Computed values

At the PBEsol, quasi-harmonic to first order level, Ga12PtY4 (space group Im-3m) shows an average αL (PBEsol, 300–1000 K) of 15.4 ppm/°C, an average linear thermal expansion coefficient at 300 K (PBEsol) of 14.8 ppm/°C, a PBEsol Grüneisen parameter γ at 300 K of 1.79 and an αV BT (300 K, PBEsol) of 3.94 MPa/K.